Simulation summary

We ran PBEsol on HSE06 geometries on the Va$_{O}$–Al$_{Ti}$ center in tetragonal SrTiO$_{3}$ (charge +2, spin 1/2, on the O site with 4 Sr and 2 Ti at a mean 2.49 Å, about C1 symmetry, nucleus: Sr with 11 O at 2.63 to 2.88 Å, 2.78 Å from the atom with the most spin, mean of 2 alike) (remark: some of the distortion may be the host's own; the isotropic part lacks core polarization) and found that its isotropic ⁸⁷Sr hyperfine coupling a is 1.10 MHz and its axial ⁸⁷Sr hyperfine coupling b (A∥ = a + 2b) is -0.25 MHz.